First-principles data

- polar orthorhombic HfO$_2$ (space group Pca2$_1$), Li at an interstitial site, in the lowest form on its migration path: HSE06 (remark: not checked against measurements) lowest principal value of the force dipole tensor at defect charge q = +1, Fermi level at the top of the valence band (positive when it dilates the crystal) 2.9 eV, elastic dipole P$_{mid}$ (intermediate eigenvalue, positive for outward expansion of the crystal), charge +1, E$_F$ = VBM 4.5 eV, largest principal value of the elastic dipole tensor in charge state +1 with the Fermi level at the VBM (positive for lattice expansion) 11.7 eV